Simulation summary

At the HSE06 ΔSCF on r²SCAN geometries level, a Zn atom (neighbours O at 1.94, 1.94, 1.98 and 2.07 Å; nearest metal Ga at 2.97 Å; 2.38 Å from the defect) at interstitial H (charge +1; as a hydroxyl; nearest metals Zn at 2.4 Å, Zn at 2.5 Å, In at 2.6 Å, Zn at 2.7 Å and Zn at 3.0 Å) in amorphous In-Ga-Zn oxide (In:Ga:Zn = 1:3:2) (remark: not checked against measurements; a learned potential made the glass; without the cell's charged background, about 0.2 eV higher per unit of positive charge) shows a XPS chemical shift ΔE$_b$ of the Zn 2p level relative to its mean in the defect-free film of 0.04 eV.
According to HSE06 ΔSCF on r²SCAN geometries, a Zn atom (neighbours O at 1.89, 1.94, 1.97 and 2.32 Å; nearest metal Zn at 3.21 Å; 1.89 Å from the defect) at an O vacancy (charge +2; the missing O was bonded to 1 In, 1 Ga and 2 Zn; nearest metals Zn at 1.9 Å, In at 2.4 Å, Zn at 2.8 Å, Ga at 2.8 Å and Ga at 3.6 Å) in amorphous In-Ga-Zn oxide (In:Ga:Zn = 2:1:1) (remark: not checked against measurements; a learned potential made the glass; includes a lasting rearrangement of the glass; without the cell's charged background, about 0.2 eV higher per unit of positive charge) has a XPS chemical shift ΔE$_b$ of the Zn 2p level relative to its mean in the defect-free film of 0.39 eV.
According to LAK ΔSCF on r²SCAN geometries, the nearest metal to an H on metal at an O vacancy holding one H (charge +1) in amorphous Ga-Zn mixed oxide with a molar Ga-to-Zn ratio of 1:1 (remark: not checked against measurements; a learned potential made the glass; without the cell's charged background, about 0.2 eV higher per unit of positive charge; some sites include a lasting rearrangement of the glass) has a mean shift in Zn 2p core-electron binding energy (ΔCEBE) across 4 sites where the atom is zinc, measured from that element's average in the defect-free film of 0.08 eV, a minimum Zn 2p core-level binding-energy shift over 4 Zn sites (relative to the Zn mean in the defect-free film) of -0.05 eV and a highest Zn 2p core-level shift among 4 Zn sites, relative to the mean Zn 2p binding energy of the defect-free film of 0.28 eV.
According to LAK ΔSCF on r²SCAN geometries, a Zn atom (neighbours O at 1.92, 1.95, 2.15 and 2.24 Å; H at 1.91 Å; nearest metal In at 2.76 Å; 1.9 Å from the defect) at an O vacancy holding one H (charge +1; as H on metal; the missing O was bonded to 3 In and 1 Zn; nearest metals Zn at 1.9 Å, In at 2.1 Å, In at 2.2 Å, In at 2.4 Å and In at 3.6 Å) in amorphous In-Ga-Zn oxide (In:Ga:Zn = 4:1:1) (remark: not checked against measurements; a learned potential made the glass; without the cell's charged background, about 0.2 eV higher per unit of positive charge) has a XPS chemical shift ΔE$_b$ of the Zn 2p level relative to its mean in the defect-free film of 0.69 eV.
At the HSE06 ΔSCF on r²SCAN geometries level, a Zn atom (neighbours O at 1.95, 1.98 and 2.07 Å; H at 1.58 Å; nearest metal Zn at 2.81 Å; 1.58 Å from the defect) at an O vacancy holding one H (charge -1; as H on metal; the missing O was bonded to 1 In and 2 Zn; nearest metals Zn at 1.6 Å, Zn at 1.9 Å, In at 2.0 Å, Zn at 3.0 Å and Zn at 3.1 Å) in amorphous multicomponent oxide with In, Ga and Zn cations in a mole ratio of 1:1:2 (remark: not checked against measurements; a learned potential made the glass; it may ionize in a larger cell; metals trap two of the electrons, and in HSE06 such forms are almost never as stable as charge +1; without the cell's charged background, about 0.2 eV higher per unit of positive charge) shows a XPS chemical shift ΔE$_b$ of the Zn 2p level relative to its mean in the defect-free film of -0.06 eV.
At the r²SCAN ΔSCF level, a Zn atom (neighbours O at 1.91, 1.96, 2.00 and 2.29 Å; nearest metal Zn at 2.97 Å; 1.93 Å from the defect) at an O vacancy (charge +2; the missing O was bonded to 1 Ga and 2 Zn; nearest metals Zn at 1.9 Å, Zn at 2.0 Å, Ga at 2.2 Å, Zn at 3.3 Å and Ga at 3.5 Å) in amorphous InGaZnO4 of low density (5.24 g/cm³) (remark: not checked against measurements; a learned potential made the glass; without the cell's charged background, about 0.2 eV higher per unit of positive charge) shows a XPS chemical shift ΔE$_b$ of the Zn 2p level relative to its mean in the defect-free film of 0.52 eV.
According to HSE06 ΔSCF on r²SCAN geometries, a Zn atom (neighbours O at 1.95, 1.99 and 2.05 Å; H at 1.64 Å; nearest metal In at 2.87 Å; 1.64 Å from the defect) at interstitial H (charge -1; as H on metal; nearest metals Zn at 1.6 Å, In at 2.1 Å, In at 2.3 Å, Zn at 2.6 Å and Zn at 3.1 Å) in amorphous In-Zn mixed oxide with a molar In-to-Zn ratio of 1:1 (remark: not checked against measurements; a learned potential made the glass; usually not the lowest form at this charge; includes a lasting rearrangement of the glass; without the cell's charged background, about 0.2 eV higher per unit of positive charge) has a XPS chemical shift ΔE$_b$ of the Zn 2p level relative to its mean in the defect-free film of 0.41 eV.
At the HSE06 ΔSCF on r²SCAN geometries level, a Zn atom (neighbours O at 1.95, 1.99, 2.03 and 2.11 Å; nearest metal Zn at 2.89 Å; 2.04 Å from the defect) at an O vacancy (charge +2; the missing O was bonded to 1 In and 4 Zn; nearest metals Zn at 2.0 Å, Zn at 2.0 Å, In at 2.3 Å, Zn at 2.8 Å and Zn at 2.9 Å) in amorphous In-Zn mixed oxide with a molar In-to-Zn ratio of 1:3 (remark: not checked against measurements; a learned potential made the glass; without the cell's charged background, about 0.2 eV higher per unit of positive charge) shows a XPS chemical shift ΔE$_b$ of the Zn 2p level relative to its mean in the defect-free film of 0.57 eV.